Computed values

DFT (LDA) gives trigonal InCu2AuCo2 [P3m1, #156] (at a pressure of 16 GPa) a near-Fermi-level density of states (DOS, window half-width ≈ 0.2 eV) of 1.059 states/eV per atom, a spin polarisation of the electronic states near the Fermi level of -48.42 % and a maximum site-projected spin moment of 0.696 μB.

MS1 predicts that tetragonal Al2Ir2FeMnNb2 [P-4m2, #115] (+1.5% isotropic strain within the (001) plane) has a near-Fermi-level density of states (DOS, window half-width ≈ 0.2 eV) of 0.202 states/eV per atom, a spin polarisation of the electronic states near the Fermi level of 87.36 %, a maximum site-projected spin moment of 1.364 μB, a strain-induced change in total energy of 6.999 meV atom⁻¹ and an average of the two in-plane principal stresses (tension taken as positive) of 5.243 GPa.

DFT (PBEsol) predicts that tetragonal AgPd8 [I4/mmm, #139] (+1.2% isotropic strain within the (001) plane) has a near-Fermi-level density of states (DOS, window half-width ≈ 0.2 eV) of 1.825 states/eV per atom, a strain-induced change in total energy of 1.930 meV atom⁻¹ and an average of the two in-plane principal stresses (tension taken as positive) of 1.548 GPa.

vdW-DF-cx predicts that tetragonal WZr4N4 [I4/m, #87] has a near-Fermi-level density of states (DOS, window half-width ≈ 0.2 eV) of 0.210 states/eV per atom.

TPSS predicts that trigonal PbTiScN [P-3m1, #164] has a near-Fermi-level density of states (DOS, window half-width ≈ 0.2 eV) of 0.459 states/eV per atom.

DFT (LDA) gives tetragonal RhIrBaP2 [I-4m2, #119] a near-Fermi-level density of states (DOS, window half-width ≈ 0.2 eV) of 0.531 states/eV per atom.

mBEEF predicts that trigonal MoRu2TiN4 [P-3m1, #164] (at a pressure of 9 GPa) has a near-Fermi-level density of states (DOS, window half-width ≈ 0.2 eV) of 0.797 states/eV per atom.

DFT (LDA) predicts that trigonal ZrVS2Se2 [P-3m1, #164] (at a pressure of 1 GPa) (remark: doubtful: the average over energy may be far from the value at the Fermi level itself, and can even change the other way) has a near-Fermi-level density of states (DOS, window half-width ≈ 0.2 eV) of 0.415 states/eV per atom and a spin polarisation of the electronic states near the Fermi level of 19.06 %.

r²SCAN+D3(BJ) gives trigonal Ti2ReS2Se4 [P3m1, #156] a near-Fermi-level density of states (DOS, window half-width ≈ 0.2 eV) of 0.394 states/eV per atom.

DFT (r2SCAN) predicts that Co4NiCu [P3m1] has a near-Fermi-level density of states (DOS, window half-width ≈ 0.2 eV) of 0.750 states/eV per atom, a spin polarisation of the electronic states near the Fermi level of -64.31 % and a maximum site-projected spin moment of 1.908 μB.

hybrid DFT (HSE06) gives rhombohedral AlRh3Gd2 [R-3m, #166] a near-Fermi-level density of states (DOS, window half-width ≈ 0.2 eV) of 0.307 states/eV per atom, a spin polarisation of the electronic states near the Fermi level of 18.44 % and a maximum site-projected spin moment of 7.120 μB.

DFT (PBEsol) gives hexagonal NiTaGe [P-62m, #189] a near-Fermi-level density of states (DOS, window half-width ≈ 0.2 eV) of 0.757 states/eV per atom and an energy relative to the Pnma phase of 82.87 meV atom⁻¹.

DFT (r2SCAN) predicts that tetragonal BiRu2BaP [I4mm, #107] has a near-Fermi-level density of states (DOS, window half-width ≈ 0.2 eV) of 0.447 states/eV per atom, a Voigt–Reuss–Hill shear modulus of 32.98 GPa, a Hill Young's modulus EH of 85.58 GPa, a single-crystal elastic constant C11 of 137.2 GPa, a single-crystal elastic constant C12 of 72.39 GPa and a single-crystal elastic constant C13 of 53.43 GPa.

hybrid DFT (HSE06) predicts that cubic Ru2CoSb [Fm-3m, #225] (+1% isotropic strain within the (111) plane) has a near-Fermi-level density of states (DOS, window half-width ≈ 0.2 eV) of 0.283 states/eV per atom, a spin polarisation of the electronic states near the Fermi level of 50.03 % and a maximum site-projected spin moment of 2.230 μB.

hybrid DFT (HSE06) predicts that tetragonal AlGaIr4Co2 [P4/mmm, #123] has a near-Fermi-level density of states (DOS, window half-width ≈ 0.2 eV) of 0.239 states/eV per atom, a spin polarisation of the electronic states near the Fermi level of 31.28 % and a maximum site-projected spin moment of 2.272 μB.

mBEEF gives monoclinic Pt5Fe [C2/m, #12] (remark: doubtful: the run may have ended in a false, metastable or unconverged electronic or spin state) a near-Fermi-level density of states (DOS, window half-width ≈ 0.2 eV) of 1.696 states/eV per atom.